Q: What does DFT-r2SCAN give for Mg2Ag3Zn2 (C2/m) (remark: metallic, and in good metals electrons carry most of the heat)?
A: The bulk-to-shear modulus ratio is 3.10, the compressional wave velocity is 4.01 km/s, the speed of sound (transverse waves) is 1.90 km/s, the average sound velocity is 2.14 km/s, the Debye temperature is 249 K and the minimum phonon thermal conductivity is 0.67 W m⁻¹ K⁻¹.

Q: What does DFT-r2SCAN give for cubic Co4Gd3Ge13 (Pm-3n)?
A: The mean atomic volume is 16.8 Å^3/atom.

Task: estimate the DFT-r2SCAN result for monoclinic Zn6CuRh2 (C2/m).
Answer: 4d-projected electron count per Rh site in the occupied bands 8.8, occupied Rh 4d band center relative to the Fermi level -2.31 eV, 3d-projected electron count per Cu site in the occupied bands 9.8, occupied Cu 3d band center relative to the Fermi level -3.03 eV, 3d-projected electron count per Zn site in the occupied bands 10 and occupied Zn 3d band center relative to the Fermi level -7.60 eV

Task: estimate the r2SCAN+rVV10 result for monoclinic Ba6P2I3Br (C2/m).
Answer: compression modulus 30 GPa